First-principles data

According to RPBE, Ag3Cu9Sn4 [Pm] (+4.5% uniaxial strain along [001]) has an electronic DOS in a window of about ±0.4 eV centered on the Fermi energy of 0.281 states/eV per atom and a uniaxial stress (+ tensile, − compressive) of 2.256 GPa.